Simulation summary

Calculations on a neutral Al-on-Rh antisite in RhCu2Al4 (Cmmm) (42-atom cell) with DFT (r2SCAN) yield an average DOS within approximately ±0.4 eV of the Fermi level of 0.189 states/eV per atom.
With BEEF-vdW, we obtain for a film, in (010) orientation, of La₃Bi₇ (roughly 13 Å in thickness, outermost Bi sites occupied by Sb) an average DOS within approximately ±0.2 eV of the Fermi level of 0.525 states/eV per atom.